DFT results

isolated neutral Ne–Hg atom pair, b = 0 trajectory on the lowest electronic state found, as a function of relative translational energy; scalar-relativistic r²SCAN (remark: not checked against measurements); distance of closest approach (at 1 eV) 2.169 Å; distance of closest approach (at 3 eV) 1.872 Å; distance of closest approach (at 10 eV) 1.558 Å; distance of closest approach (at 30 eV) 1.290 Å; distance of closest approach (at 100 eV) 1.004 Å; distance of closest approach (at 300 eV) 0.759 Å
scission of surface-bound CNH2 into surface-bound NH2 and a carbon adatom on the Ni/Si termination of NiSi(111); r²SCAN+rVV10//rev-vdW-DF2 (remark: not checked against measurements; the surface itself rearranges); reaction energy (each species adsorbed separately) -0.61 eV